DFT results

r2SCAN-L run on tetragonal SrPd2SiP (space group I4mm, no. 107) finished: calculated band gap = 0.00 eV
LC-ωPBE run on Ba2SSe (space group R3m) finished: calculated band gap = 7.74 eV
optB88-vdW run on monoclinic RbTaSBr4 (space group C2, no. 5) finished: calculated band gap = 1.82 eV
WC run on alpha-NbPd3 finished: calculated band gap = 0.00 eV
HSE06 run on 2H-YCuO2, uniaxial [0001] strain of -1.6% finished: calculated band gap = 3.90 eV [measured: unstrained YCuO2 (phase not stated): optical gap = 3.5 eV]
HSE06 run on cubic Mg2GeSe4 (space group Fd-3m, no. 227), pressurized to 1.5 GPa finished: calculated band gap = 0.24 eV [measured: Mg2GeSe4 (orthorhombic, Pnma) at ambient pressure: band gap = 2.02 eV (single crystal)]
LDA run on rhombohedral Cu4SnAs10 (space group R3m, no. 160), constrained to the Cu4SnP10 lattice (remark: doubtful: the cells may differ in a second way, such as a distortion that only some of them made, so their differences needn't come from the stated change) finished: calculated band gap = 0.00 eV
HSE06 run on tetragonal Ti3C2N (space group I4/mmm, no. 139) finished: calculated band gap = 0.00 eV